- step H$_2$(ad) + F(ad) → HF(ad) + H(ad) on the Si termination of IrSi(011) (axis convention b < a < c): rev-vdW-DF2 (remark: not checked against measurements) surface reaction energy ΔE, each adsorbate in its own cell 1.00 eV
- gas-phase reaction Sn(Me-amd)2 → Sn(Me-amd) + Me-amd, Me-amd: N,N'-dimethylacetamidinato: ωB97M(2)//PBE0-D3(BJ) (remark: not checked against measurements) bond dissociation enthalpy at 298 K 309.4 kJ/mol
- hydrogen-free silicon oxycarbide glass with 9 atomic percent carbon (simulated as Si$_{42}$C$_{10}$O$_{64}$), one CO molecule, lowest-energy site in one cell, centered 3.15 Å from the nearest atom of the pristine glass, shortest contact C–O 2.96 Å: PBE0-D3(BJ) on r2SCAN+rVV10 geometries (remark: not checked against measurements; the glass is a bond-switching model; for the intact gas, which may also react with the glass) binding energy of the dissolved species in the host (free gas as zero, negative if bound) -0.34 eV
- antipolar orthorhombic (Pbca) ZrO$_2$ doped with 6.25 cat.% Al, charge-compensated by oxygen vacancies on 1.56% of the O sites, film constrained in plane to the (111) net of the polar phase, biaxially strained by 0%, own lowest-energy orientation, alloy modeled by one Zr$_{30}$Al$_2$O$_{63}$ SQS: r2SCAN meta-GGA (remark: not checked against measurements) min(a$_{pc}$, b$_{pc}$, c$_{pc}$) 5.059 Å, length of the middle pseudocubic axis 5.092 Å, pseudocubic long-axis length 5.248 Å
- amorphous phase of In-Ga-Zn-O with 4:2:3 cation stoichiometry, In atom (bonded to 5 O; to 6 O without the defect; 2.56 Å from the defect) at an O vacancy holding two H (charge 0; as two H on metals; the missing O was bonded to 4 In; nearest metals In at 2.1 Å, In at 2.2 Å, In at 2.6 Å, In at 2.6 Å and In at 3.3 Å): LAK on r2SCAN geometries (remark: such values missed their lab check, which had only other elements; a learned potential made the glass; the sign means little, as η is near 1) ¹¹⁵In C_Q -283 MHz
- H-covered GaN(0001), reaction GaCH3(g) + H* → GaH(CH3)* (insertion in a surface bond) at a surface Ga atom, H on three top atoms in four, 1.05 nm² cell: r2SCAN+rVV10 difference in zero-point energy between the transition state and the adsorbed state -0.03 eV, difference in zero-point energy between the transition state and the separated reactants 0.07 eV, ZPE correction to the adsorption energy of the unreacted adsorbed state 0.10 eV
- amorphous phase of InGaZnO$_4$ (3 K/ps quench), In atom (bonded to 5 O; 3.27 Å from the defect) at interstitial H (charge -1; as H on metal; nearest metals Zn at 1.6 Å, Zn at 1.7 Å, Ga at 2.7 Å, In at 2.9 Å and In at 3.3 Å): HSE06 on r2SCAN geometries (remark: such values missed their lab check, which had only other elements; a learned potential made the glass; usually not the lowest form at this charge) ¹¹⁵In C_Q -252 MHz
- HfO$_2$:Nd (Pca2₁, 6.25% cation-site substitution, 1.56% of O sites vacant for charge balance), (111) film, biaxial strain ε = 0%, one quasi-random cation arrangement in a Hf$_{30}$Nd$_2$O$_{63}$ cell: HSE06 on r2SCAN+rVV10 geometries (remark: not checked against measurements; 4f levels left out) calculated energy band gap (counting any defect levels) 4.94 eV